First-principles data

r2SCAN on HSE06 geometries run on θ-aluminium oxide in C2/m, #12, H interstitial paired with an Al monovacancy (Hᵢ–V_{Al}), charge 0, spin 1, on the Al site with 4 O at a mean 1.77 Å, about C1 symmetry, nucleus: Al with 6 O at 1.85 to 2.02 Å, 1.9 Å from the atom with the most spin, mean of 2 alike (remark: the isotropic part lacks core polarization) finished: ²⁷Al isotropic hyperfine coupling constant = -12.2 MHz, ²⁷Al dipolar hyperfine coupling b (A∥ = a_iso + 2b) = 0.52 MHz
r2SCAN on HSE06 geometries run on wurtzite AlN in P63mc, Hf on Al's site next to Si on Al's site, charge +1, spin 1/2, about C1 symmetry, nucleus: Al with 4 N at 1.86 to 1.89 Å, 3.18 Å from the atom with the most spin (remark: sensitive to the k-mesh; the isotropic part lacks core polarization) finished: ²⁷Al isotropic hyperfine coupling constant = 38.5 MHz, ²⁷Al dipolar hyperfine coupling b (A∥ = a_iso + 2b) = 2.25 MHz